Q: What does DFT-r2SCAN give for C-site Si in a sheet of CoC4N2H4Cl2 (on 1 of 8 sublattice sites) (remark: doubtful: the run may have ended in a false, metastable or unconverged electronic or spin state)?
A: The E_vac − E_VBM is 5.25 eV.